formula, symmetry, system, method, remark, result
Co5Cu2 (100) surface, "Immm, orthorhombic", 3.7 Å thick layer, EAM (force field), -, surface energy γ 2.16 J m-2
pyrite-type SnO2, -, "Mo_Sn, 25% Mo substitution", r²SCAN, doubtful, maximum local spin moment 1.309 Bohr magnetons